Q: What does DFT (LDA) give for rutile-type iridium dioxide?
A: The DOS near E_F (about ±0.4 eV) is 0.468 states/eV per atom.

Task: estimate the DFT (r2SCAN) result for ordered SnS1.5Te0.5 (Ima2, No. 46) (remark: doubtful: the average over energy may be far from the value at the Fermi level itself, and can even change the other way).
Answer: DOS near E_F (about ±0.4 eV) 0.124 states/eV per atom

Task: estimate the DFT-PBEsol result for Ti_{Zr} in HfZrVN3 (P3m1, No. 156) (1 of 4 replaced) (remark: doubtful: the cells may differ in a second way, such as a distortion that only some of them made, so their differences needn't come from the stated change).
Answer: DOS near E_F (about ±0.4 eV) 0.449 states/eV per atom

Task: estimate the DFT-PBE result for Y_{La} in lanthanum hexaboride (Pm-3m, No. 221) (1 of 8 replaced).
Answer: DOS near E_F (about ±0.4 eV) 0.119 states/eV per atom

Q: What does DFT (LDA) give for Hf_{Ta} in VTaC2 (R-3m, No. 166) (25% Hf-doped)?
A: The DOS near E_F (about ±0.4 eV) is 0.433 states/eV per atom.

Q: What does DFT-PBE give for V substituting for Hf (next to 1 C and 2 N) in Hf4CN (Cmmm) (12.5% V)?
A: The DOS near E_F (about ±0.4 eV) is 0.486 states/eV per atom.

Q: What does SCAN give for neutral Vac_{Li} in lithium iron arsenide (P4/nmm, No. 129) (24-site supercell)?
A: The DOS near E_F (about ±0.4 eV) is 0.603 states/eV per atom, the spin polarization near the Fermi level is 11.18 %, the net spin magnetisation per cell is 14.91 μ_B and the maximum atom-resolved spin moment is 2.017 μ_B.

Q: What does DFT-PBEsol give for Zn_{Ni} in CoNiAl2 (C2/m, No. 12) (+0.5% (001) epitaxial strain, dopant fraction 1/8)?
A: The DOS near E_F (about ±0.4 eV) is 0.545 states/eV per atom, the spin polarization near the Fermi level is -0.21 % and the maximum atom-resolved spin moment is 0.147 μ_B.